InPbCsBr5Cl in P1
functional: SevenNet-l3i5 (machine-learned potential)
formation energy: -1.24 eV per atom

AlGeTe3 in P-31m, sheet, 1 layer
functional: PET-OMAD-S (machine-learned potential)
remark: doubtful: it includes the strain energy of another functional's geometry
formation energy: -0.22 eV per atom

Pd6Pt3AlLi2 in C2/m
functional: WC
remark: doubtful: it includes the strain energy of another functional's geometry
formation energy: -0.41 eV per atom

AlHf2Ge4 in P-4m2
functional: DFT-PBEsol
formation energy: -0.40 eV per atom

OsTlOCl4 in C2/m, sheet, 1 layer
functional: SevenNet-0 (machine-learned potential)
remark: doubtful: it includes the strain energy of another functional's geometry
formation energy: -0.91 eV per atom

Ga2PtZr2 in P4/mbm
functional: TM
remark: doubtful: it includes the strain energy of another functional's geometry
formation energy: -0.89 eV per atom

Ga2Cu3Au6 in P-1
functional: hybrid DFT (HSE06)
remark: doubtful: it includes the strain energy of another functional's geometry
formation energy: -0.10 eV per atom

TiVC in R3m
functional: PET-OMAD-S (machine-learned potential)
formation energy: -0.61 eV per atom

Ni3CuTi12 in I4/mmm
functional: r2SCAN+rVV10
formation energy: -0.15 eV per atom

rock-salt tantalum monocarbide in Fm-3m
functional: DFT (r2SCAN)
formation energy: -0.72 eV per atom
experiment: formation enthalpy -146.4 kJ/mol (single crystal, 298 K)

Cs2InCrI3Cl3 in Fmm2
functional: optPBE-vdW
remark: doubtful: it includes the strain energy of another functional's geometry
formation energy: -1.44 eV per atom

PtNi4Rh3Ag in Cm
functional: DFT-PBEsol
formation energy: 0.12 eV per atom